Simulation summary

compound & symmetry & system & method & remark & density of states within about 0.2 eV of the Fermi level [states/eV per atom] \\
\hline
MgInSnBi(110) slab & P4mm & 9.7 Å thick film & GGA-PBEsol & doubtful & 0.465 \\